Calculated properties

Formula & Method & Remark & Result \\
\hline
Pnma Ir2Si(001) on I-42d ZnCN2(110) & r2SCAN+rVV10 & - & minimum interfacial distance 1.84 Å; interface dipole potential -0.0624 eV \\
orthorhombic Sr$_{3}$As$_{4}$(010)/cubic SrTiO$_{3}$(110) & r2SCAN+rVV10 & - & W$_{sep}$ 1.11 J/m^2; minimum interfacial distance 2.28 Å; interface dipole potential -0.392 eV \\
P63/mmc Hf(0001) on P-3m1 SrZn2As2(0001) & r2SCAN+rVV10 & - & minimum interfacial distance 2.67 Å; interface dipole potential 0.641 eV \\
cubic ZrOS(100) on tetragonal SrTiN$_{2}$(001) & r2SCAN+rVV10 with HSE06 band edges & - & valence band offset E$_{v}$(film) − E$_{v}$(substrate) -0.154 eV; conduction band offset E$_{c}$(film) − E$_{c}$(substrate) 1.41 eV \\
hexagonal WN(0001)/hexagonal MoS$_{2}$(0001) & r2SCAN+rVV10 & - & minimum interfacial distance 2.42 Å; interface dipole potential 0.589 eV \\
interface between AuZr and a-Al$_{2}$O$_{3}$ & DFT-r2SCAN & a learned potential made the glass & vacuum work function of the electrode cleaved from the insulator 3.66 eV; work of separation W$_{sep}$ without relaxation 2.01 J/m^2 \\
interface between Zr$_{3}$W and a-SiO$_{2}$ & r2SCAN with HSE06 band edges & a learned potential made the glass; doubtful & Schottky barrier to the valence band 5.65 eV \\
cubic Ir(100)/tetragonal Mo$_{3}$B$_{2}$(100) & r2SCAN+rVV10 & - & W$_{sep}$ 5.94 J/m^2; minimum interfacial distance 2.13 Å; work function difference (film minus the substrate) 1.17 eV \\
TaN(10$\bar{1}$1) [P$\bar{6}$2m]/orthorhombic CaZrO$_{3}$(100) contact & r2SCAN+rVV10 with HSE06 band edges & this method failed a lab check: a barrier's change between two metals on one substrate & Schottky barrier to the conduction band 1.30 eV; Schottky barrier to the valence band 4.33 eV \\
orthorhombic LaYO$_{3}$(100) on hexagonal MoTe$_{2}$(0001), lattice match 2 & r2SCAN+rVV10 with HSE06 band edges & - & valence band offset E$_{v}$(film) − E$_{v}$(substrate) -1.53 eV; conduction band offset E$_{c}$(film) − E$_{c}$(substrate) 3.62 eV \\
fcc Cu(100)/orthorhombic CaTiO$_{3}$(010) & r2SCAN+rVV10 & - & minimum interfacial distance 2.04 Å; interface dipole potential 0.477 eV \\
Pnma MoGe2(100) on P63/mmc Ru(10-10) & r2SCAN+rVV10 & - & W$_{sep}$ 4.18 J/m^2; minimum interfacial distance 2.37 Å; work function difference (film minus the substrate) 0.0467 eV \\
cubic Ca(100)/chalcopyrite MgGeP$_{2}$(001), lattice match 3 & r2SCAN+rVV10 & - & minimum interfacial distance 2.71 Å \\
anti-Ruddlesden–Popper Ca$_{4}$Bi$_{2}$O(001)/SiO$_{2}$(001) [P4$_{1}$2$_{1}$2] & r2SCAN+rVV10 & - & minimum interfacial distance 2.14 Å; interface dipole potential -2.03 eV \\
Al$_{x}$Ga$_{1-x}$N (x = 0.1875)–Al$_{x}$Ga$_{1-x}$N (x = 0.25) heterointerface (substrate: Al$_{0.1875}$Ga$_{0.8125}$N(10$\bar{1}$0)) & HSE06 with spin–orbit coupling & this method failed a lab check: barrier for holes & valence band offset E$_{v}$(first layer) − E$_{v}$(second layer) 0.0578 eV \\
Al$_{x}$Ga$_{1-x}$As (x = 0.875)–Al$_{x}$Ga$_{1-x}$As (x = 0.125) heterointerface (substrate: GaAs(001)) & HSE06 with spin–orbit coupling & - & conduction band offset E$_{c}$(second layer) − E$_{c}$(first layer) -0.0883 eV; valence band offset E$_{v}$(first layer) − E$_{v}$(second layer) -0.437 eV; calculated band gap of the first layer 1.96 eV; calculated band gap of the second layer 1.44 eV \\